Q: What does SevenNet-0 (machine-learned potential) give for Co2Ti2Dy (I4/mmm, No. 139) (-1.5% strain applied along the [100] axis) (remark: doubtful: it relaxed to a cell whose proportions differ from the given one's by over 8%)?
A: The volume is 16.7 Å³ per atom.

Q: What does r2SCAN-L give for SnNi2Ta2 (Cmmm, No. 65)?
A: The volume is 15.6 Å³ per atom.

Q: What does GFN1-xTB (tight binding) give for SnSiGe2 (Fmm2, No. 42) (+1.5% (010) biaxial strain)?
A: The volume is 27.0 Å³ per atom.

Q: What does DFT-PBEsol give for GaTiSi (Cmcm, No. 63)?
A: The volume is 14.7 Å³ per atom.